Computed values

With r²SCAN, we obtain for the Tb-Pd-Ga compound TbPdGa (Pnma, #62) an elastic constant (C44) of 43.0 GPa, an elastic constant (C55) of 10.7 GPa and an elastic constant (C66) of 20.0 GPa.

With r²SCAN, we obtain for Ni4La2Ge3Si (P-4m2, #115) (remark: metallic, and in good metals electrons carry most of the heat) a bulk over shear modulus of 2.23, a longitudinal sound speed of 5.11 km/s, a transverse sound speed of 2.71 km/s, a mean sound speed of 3.03 km/s, a Debye temperature of 352 K and a minimum lattice thermal conductivity of 0.89 W/(m K).

With r²SCAN, we obtain for calcium cobalt nitride (CaCoN3) (Pmma, #51) a density of 3.37 g/cm³.

Calculations on strontium calcium rhodium nitride (SrCaRh2N2) (P-4m2, #115) with r²SCAN yield a permittivity at 633 nm (ε1) of -3.2 and a permittivity at 633 nm (ε2) of 4.9.

With r²SCAN, we obtain for the Sr-Mg-Ir compound SrMg4Ir (Pmma, #51) a nearest neighbours (Mg–Ir) of 2.64 Å and a nearest neighbours (Sr–Ir) of 3.13 Å.

Calculations on lithium chromium technetium oxide (Li2CrTc3O8) (R3m, #160) with r²SCAN+U yield an elastic constant (C11) of 305 GPa, an elastic constant (C12) of 118 GPa, an elastic constant (C13) of 91.6 GPa, an elastic constant (C33) of 279 GPa, an elastic constant (C44) of 63.3 GPa and an elastic constant (C14) of 14.8 GPa.

With r²SCAN+U, we obtain for CuMgPu2O8 (Cmmm) an energy above hull of 121 meV/atom and a density of 8.03 g/cm³.

With r²SCAN, we obtain for La3Au2Al4 (C2/m) a states at Fermi level with spin-orbit coupling of 0.73 per eV per atom.

Calculations on the Nb-Pd-Pt compound Nb2Pd3Pt4 (C2/m, #12) with r²SCAN yield a volume of 15.4 Å³/atom.

Calculations on PbMnPa2O8 (Cmmm) with r²SCAN yield a net magnetic moment of 0.00 μB/atom.

With r²SCAN, we obtain for monoclinic erbium pentaphosphate a hole mass (along c) of 3.8 m_e, a hole mass (along a) of 11 m_e and a hole mass (along b) of 15 m_e.

Calculations on lead cadmium bromide (Pb5CdBr12) (C2/m, #12) with r²SCAN+rVV10 yield a mean Bader charge (Pb) of 1.19 e, a mean Bader charge (Cd) of 1.09 e and a mean Bader charge (Br) of -0.59 e.

With HSE, we obtain for URb2I4Br2 (C2/m, #12) a calculated band gap of 2.60 eV.

With HSE, we obtain for RuHCl5 (C2/c) a calculated least direct gap of 1.94 eV.

Calculations on the Y-Rh-Pt-In compound Y3RhPt2In3 (P-62m, #189) with r²SCAN yield a permittivity at 633 nm (ε1) of 2.6 and a permittivity at 633 nm (ε2) of 16.

Calculations on the Sr-Rh-Ga compound Sr3Rh2Ga4 (C2/m, #12) with r²SCAN yield a width of hyperbolic range of 0.00 eV and a mean interband ε2 from 800 to 2500 nm of 33.